| compound | space group | theory | result |
|---|---|---|---|
| Al$_4$Au$_4$Ca$_3$ | I-43m, cubic | r2SCAN | calculated band gap with spin-orbit coupling 0.00 eV |
| Ag$_3$K$_2$CsSb$_2$ | R-3m, rhombohedral | HSE06 | calculated band gap 1.58 eV |
| MgHf3N4 | Pm-3m | r2SCAN | unscreened plasma energy of free electrons 6.70 eV; lowest plasmon 2.74 eV; width of clear window above plasmon 1.01 eV; plasmonic quality −ε1/ε2 at 633 nm 0.93; sunlight absorbed by an opaque piece 31 %; daylight through a 10 nm film 69 % |
| CdNiSnO4 | Imma | HSE06 | sizes of the largest moments within atomic spheres (Ni) 1.72 μB |
| L12 AlCo$_3$ | - | r2SCAN | magnetisation 1.16 T; spin polarisation at Fermi level -31 % |
| ScNi6Ge4 | P-6m2 | r2SCAN | states at the Fermi level per eV per atom of its element (Sc 3d) 0.98; states at the Fermi level per eV per atom of its element (Ni 3d) 0.54; states at the Fermi level per eV per atom of its element (Ge 4s) 0.030; states at the Fermi level per eV per atom of its element (Ge 4p) 0.31 |
| Fe$_4$YbGe$_2$ | P4$_2$/mnm, tetragonal | r2SCAN | electrons per atom (filled shells, Ge 4s) 1.4; band centre from the Fermi level (filled shells, Ge 4s) -9.36 eV; electrons per atom (filled shells, Ge 4p) 3.2; band centre from the Fermi level (filled shells, Ge 4p) -3.48 eV |
| K4AgCl6 | P4/mnc | HSE06 | calculated least direct gap 1.34 eV |
| TaRb$_2$OF$_5$ | I4mm, tetragonal | r2SCAN | nearest neighbours (Ta–O) 1.78 Å; nearest neighbours (Ta–F) 1.94 Å; nearest neighbours (Rb–F) 2.99 Å |
| Bi$_2$MgLa | P4/nmm, tetragonal | r2SCAN+rVV10 | reflectance (450 nm) 48 %; reflectance (550 nm) 44 %; reflectance (633 nm) 38 %; reflectance (650 nm) 38 % |
| Li2NpSnCl8 | P-1 | r2SCAN+rVV10 shifted to the HSE06 gap | refractive index at long wavelengths 1.87; electronic permittivity 3.51; refractive index at 589 nm 1.96; birefringence at long wavelengths 0.126; birefringence at 589 nm 0.196; onset of direct absorption at 1 per μm 2.38 eV |
| Co$_2$Zr$_8$C | C2/m, monoclinic | r2SCAN | permittivity at 633 nm (ε1) -0.93; permittivity at 633 nm (ε2) 21 |
| IrHfBiO$_6$ | P-31c, trigonal | r2SCAN | net moment 0.22 μB per atom |
| C18H26MgN8O10S2 | P-1 | r2SCAN+rVV10 | volume 9.7 Å³ per atom |
| SnTiTe$_6$ | C2/m, monoclinic | r2SCAN+rVV10 | electrons per atom (filled shells, Ti 3d) 2.9; band centre from the valence band top (filled shells, Ti 3d) -1.90 eV; electrons per atom (filled shells, Sn 5s) 1.6; band centre from the valence band top (filled shells, Sn 5s) -6.96 eV; electrons per atom (filled shells, Sn 5p) 2.2; electrons per atom (filled shells, Te 5s) 1.9 |
| Co$_3$ZrB$_2$ | P6/mmm, hexagonal | r2SCAN | unscreened plasma energy of free electrons 4.67 eV; least unscreened plasma energy over polarisations 2.95 eV; lowest plasmon 14.00 eV; plasmonic quality −ε1/ε2 at 633 nm 0.23; sunlight absorbed by an opaque piece 39 %; daylight through a 10 nm film 23 % |
| BaRuO4Cl | P-1 | r2SCAN | site moments (Ru) 0.37 μB |
| tetragonal chalcocite (copper(I) sulfide) | - | r2SCAN+SOC | valence spin splitting 10 meV; conduction spin splitting 0.00 meV; conduction spin splitting coefficient α 0.05 eV Å |
| Ga$_2$Pt$_2$YSr | P-3m1, trigonal | r2SCAN | unscreened plasma energy of free electrons 5.13 eV; least unscreened plasma energy over polarisations 2.88 eV; lowest plasmon 12.59 eV; plasmonic quality −ε1/ε2 at 633 nm 0.83; sunlight absorbed by an opaque piece 39 %; daylight through a 10 nm film 48 % |
| Mg$_{17}$Y$_2$ | R-3m, rhombohedral | r2SCAN | states at the Fermi level per eV per atom of its element (Y 4d) 1.27 |
| TlPb$_2$Br$_5$ (thallium dilead pentabromide) | I4/mcm, tetragonal | r2SCAN+rVV10 shifted to the HSE06 gap | onset of direct absorption at 1 per μm 3.77 eV; calculated onset above band gap 0.05 eV; onset of direct absorption at 10 per μm 3.98 eV; direct absorption at 589 nm 0.00 per μm; efficiency of an ideal solar cell 0.5 μm thick by direct absorption 0.3 % |
| ZnAg$_2$Pt$_5$B$_2$ | P4/mbm, tetragonal | r2SCAN | states at Fermi level with spin-orbit coupling 0.28 per eV per atom |
| Rb2MoO2S2 | C2/c | r2SCAN+rVV10 | quadrupole coupling size (Mo) 1.97 MHz; highest NQR line (Mo) 0.521 MHz; field gradient Vzz (O) -1.76 ×10²¹ V/m²; field gradient's asymmetry (O) 0.06; quadrupole coupling size (O) 1.09 MHz; highest NQR line (O) 0.326 MHz |
| RhVNb | Imma, orthorhombic | r2SCAN | absorption of a small sphere in water (400 to 700 nm) 9.5 μm²/μm³; absorption of a small sphere in water (700 to 1350 nm) 3.2 μm²/μm³ |